First-principles data

When Li₂ZrO₃(010) surface (Cmmm) (thickness t = 4.7 Å) is calculated with vdW-DF-cx, the ionization potential is 5.74 eV. When HgZn₄STe₄(112̄0) surface (R3m) (thickness t = 4.3 Å) is calculated with HISS+SOC, the ionization potential is 6.13 eV.